Compound & Space group & System & Functional & Result \\
\hline
PuRh$_3$ & Pm-3m & - & DFT (PBEsol) & mean density of states in a window of roughly ±0.4 eV centred on E$_F$ 3.494 states/eV per atom \\
LaPdPb & P31m & substitutional Mg impurity at the Pb site (MgPb), 1 in 9 & r2SCAN meta-GGA & lattice parameter a 7.828 Å; lattice constant c 4.219 Å; ⟨d$_{NN}$⟩ (dopant site, 4-fold coordination) 2.883 Å; atomic volume change ΔΩ/Ω$_0$ -0.477 % \\
Sc2RuCo & P4/mmm & (110) surface, 6.6 Å film & DFT (PBEsol) & work function 4.24 eV \\
NbSn$_5$ & Pmma & neutral antisite Nb on the Sn sublattice (NbSn) (10-fold site), 24-atom cell & HSE12s & mean density of states in a window of roughly ±0.4 eV centred on E$_F$ 0.393 states/eV per atom \\